Computed values

When TaHf2MoCo2 (space group Fmm2, orthorhombic) is calculated with HSE06, the D(E) averaged from about 0.2 eV below to about 0.2 eV above EF is 0.564 states/eV per atom. When BaZn2AgSi (space group I4mm, tetragonal) is calculated with SOGGA, the D(E) averaged from about 0.2 eV below to about 0.2 eV above EF is 0.398 states/eV per atom. We ran PBEsol on AlAgCu2 (space group P4mm, tetragonal) and found that its D(E) averaged from about 0.2 eV below to about 0.2 eV above EF is 0.266 states/eV per atom, its mean carrier speed at the Fermi energy is 10.96 10⁵ m/s, its isotropic shear modulus μ (Hill approximation) is 36.77 GPa, its Young's modulus (Voigt–Reuss–Hill average) is 101.1 GPa, its C11 is 152.6 GPa and its C12 is 128.5 GPa. We ran WC on TiNi2 (space group Fd-3m, cubic) ([001] axis strained uniaxially by -1.6%) and found that its D(E) averaged from about 0.2 eV below to about 0.2 eV above EF is 1.330 states/eV per atom. When Sc2AsSe (space group P63/mmc, hexagonal) is calculated with HISS, the D(E) averaged from about 0.2 eV below to about 0.2 eV above EF is 0.409 states/eV per atom. We ran PBEsol on Pb2Te5 (space group C2/m, monoclinic) and found that its D(E) averaged from about 0.2 eV below to about 0.2 eV above EF is 0.130 states/eV per atom. When Pb2HgSnS4 (space group Pmm2, orthorhombic) is calculated with BEEF-vdW, the D(E) averaged from about 0.2 eV below to about 0.2 eV above EF is 0.118 states/eV per atom. When Au3AsTe4 (space group I-42m) (+1.5% biaxial strain in the (001) plane) is calculated with PBEsol, the D(E) averaged from about 0.2 eV below to about 0.2 eV above EF is 0.448 states/eV per atom, the strain energy is 1.459 meV/atom and the average in-plane normal stress (+ tensile, − compressive) is 0.523 GPa.